When subsurface interstitial H under the Rh(111) surface (the most weakly bound atom of an adsorbed layer of 14.2 H atoms/nm² (8 per cell), with the others left on the surface, most stable site 2.15 to 4.3 Å deep) is calculated with rev-vdW-DF2 (remark: this method missed its lab check on pure metals), the energy relative to H on the surface is 0.75 eV. We ran r²SCAN-D4//ωB97X-D3(BJ) on the gas-phase dissociative electron attachment e⁻ + TiCl3(acac) → TiCl2(acac)⁻ + Cl (acac: acetylacetonato) (remark: not checked against measurements; a ground state's spin is unsure) and found that its thermochemical threshold energy at 0 K is 1.83 eV. When V_O in a-In-Ga-O (In:Ga = 1:5) (simulation cell of 180 atoms, sample ID 7) is calculated with HSE06 (relaxed in HSE06) + transition-state theory with r²SCAN prefactors (remark: a learned potential made the glass; not checked against measurements), the log10 of the defect's diffusivity in cm²/s (charge +2, at 100 °C) is -19.5, the log10 of the defect's diffusivity in cm²/s (charge +2, at 200 °C) is -16.0, the log10 of the defect's diffusivity in cm²/s (charge +2, at 300 °C) is -13.7 and the log10 of the defect's diffusivity in cm²/s (charge +2, at 400 °C) is -12.2. We ran r²SCAN+rVV10 on Be/F co-substituted TiO₂ (α-PbO₂ type, 8 f.u., 1 Be replacing Ti and 2 F replacing O) (lowest-energy config. found, stress σ = 0, s.g. P1) (remark: not checked against measurements; the α-PbO2-type cell is partly reconstructed; the α-PbO2-type cell's phonons weren't tested) and found that its shortest lattice constant is 4.534 Å, its middle lattice constant is 4.892 Å, its longest lattice constant is 5.514 Å, its volume per formula unit is 30.56 Å³ and its largest displacement from an ideal site is 1.29 Å. We ran optB88-vdW//rev-vdW-DF2 on the surface reaction SiH₃F_ads → SiH₂F_ads + H_ads on tetragonal MoSi₂(110) terminated by both Mo and Si atoms (remark: the same calculation in rev-vdW-DF2 missed its lab check; it probably has a faster way to split) and found that its activation barrier from the adsorbed reactant is 0.03 eV and its energy of the transition state relative to the gas-phase reactant is -1.18 eV. When an O atom (bonded to 1 In, 1 Ga and 1 Zn at 1.84 to 2.19 Å) in amorphous mixed oxide of indium, gallium and zinc in the atomic proportions 2:1:2 (pristine, quenched model 1) is calculated with LAK on r²SCAN geometries (remark: such values missed their lab check; a learned potential made the glass), the quadrupole coupling C_Q of ¹⁷O is -3.78 MHz. We ran ωB97X-D3(BJ) on gaseous Sn(OH)(acac)⁺ (doublet, cation of: (acetylacetonato)(hydroxo)tin) and found that its shortest Sn-O distance (center to ligand) is 1.983 Å, its longest Sn-O distance (center to ligand) is 2.264 Å, its smallest O-Sn-O angle is 77 degrees and its largest O-Sn-O angle is 82 degrees. We ran r²SCAN+rVV10 on (Ca, Ti)-codoped w-AlN with Ca on 12.5% and Ti on 12.5% of cation sites (unstressed single-domain crystal, disorder represented by a single Al₃₆Ca₆Ti₆N₄₈ quasirandom cell) (remark: this method missed its lab check) and found that its piezoelectric constant d33 is 9.5 pm/V, its piezoelectric constant d31 is -3.6 pm/V, its piezoelectric constant d15 is -3.0 pm/V and its piezoelectric constant d33,f of a clamped film (along c) is 6.31 pm/V. When gaseous SrI2 (name: strontium diiodide) is calculated with ωB97M-V//ωB97X-D3(BJ), the I 5p share of the orbital emptied by vertical ionization is 98 % and the root-mean-square radius of the orbital emptied by vertical ionization is 2.3 Å. We ran r²SCAN+rVV10 on one Sb atom on free-standing monolayer GaSe with one Se vacancy in the upper face (where it lands from above) and found that its Bader charge of Sb is -0.24 e, its Hirshfeld moment of Sb is 0.49 μB, its net spin moment is 1 μB and its shortest Sb-Ga distance is 2.56 Å. We ran r²SCAN + T-matrix and Boltzmann transport on a substitutional F impurity in cubic diamond (C) (charge-neutral paramagnetic centers with 1 unpaired electron, N_def = 1×10^20 cm^-3) (remark: this method missed its lab check; leaves out scattering by the defect's spin or reorientation) and found that its lattice thermal conductivity at 300 K (free paths limited by boundaries to 20 nm) is 61.5 W/(m K), its lattice thermal conductivity at 300 K (free paths limited by boundaries to 100 nm) is 158 W/(m K) and its lattice thermal conductivity at 300 K (free paths limited by boundaries to 1000 nm) is 307 W/(m K). When O-doped zinc-blende Al₀.₇₅Sc₀.₂₅N with 12.5% anion substitution and compensating cation vacancies on 4.17% of cation sites (fully relaxed Al₃₄Sc₁₂N₄₂O₆ supercell, one special quasi-random structure) is calculated with r²SCAN (remark: not checked against measurements), the energy relative to the wurtzite phase is 112.3 meV per formula unit. When one N2 molecule in amorphous SiN:H network in which H makes up 20% of the atoms (Si₄₄N₆₂H₂₆ cell) (lowest-energy solute site in one amorphous cell, centred 2.13 Å from the nearest atom of the solute-free host, minimum solute–host separation r(N–H) = 2.11 Å) is calculated with r²SCAN+rVV10 (remark: not checked against measurements; the glass is a bond-switching model; for the intact gas, which may also react with the glass), the solution energy (from the free gas, negative if bound) is 0.43 eV and the zero-point correction to the solution energy is 0.05 eV. We ran PBE0-D3(BJ)//ωB97X-D3(BJ) on the gas-phase dissociation AsH2(OiPr) → AsH(OiPr) + H (remark: not checked against measurements) and found that its bond dissociation energy at 0 K is 2.82 eV. When an In atom (with a share of the trapped electrons; neighbours O at 2.14, 2.20, 2.31 and 2.34 Å; nearest metal Zn at 2.75 Å; 1.69 Å from the defect) at an O vacancy holding one H (charge -1; as H on metal; the missing O was bonded to 2 In and 2 Zn; nearest metals In at 1.7 Å, Zn at 1.9 Å, Zn at 2.0 Å, Zn at 2.6 Å and Zn at 3.3 Å) in amorphous mixed oxide of indium, gallium and zinc in the atomic proportions 1:1:2 is calculated with r²SCAN (remark: not checked against measurements; a learned potential made the glass; it may ionize in a larger cell; metals trap two of the electrons, and in HSE06 such forms are almost never as stable as charge +1; includes a lasting rearrangement of the glass; without the cell's charged background, about 0.2 eV higher per unit of positive charge; with the core hole its sign may differ), the initial-state In 1s binding-energy shift (relative to its element's mean in the defect-free film) is 0.38 eV and the initial-state In 1s binding-energy shift (relative to the same atom without the defect) is 0.05 eV. When the reaction MoO(OH)Cl₂* + H* → MoOCl₂* + H₂O* on the Mo(110) surface is calculated with harmonic transition-state theory on optB88-vdW//rev-vdW-DF2 (remark: the same calculation in rev-vdW-DF2 missed its lab check on barriers; the saddle is only one stage's, and another may be higher; DFT didn't follow the whole path; further bonds break past the saddle), the log10 of the forward rate constant in s⁻¹ (200 °C, per site at unit coverages) is -3.1, the log10 of the forward rate constant in s⁻¹ (300 °C, per site at unit coverages) is -0.1, the log10 of the forward rate constant in s⁻¹ (400 °C, per site at unit coverages) is 1.9 and the log10 of the backward rate constant in s⁻¹ (300 °C, per site at unit coverages) is 9.3.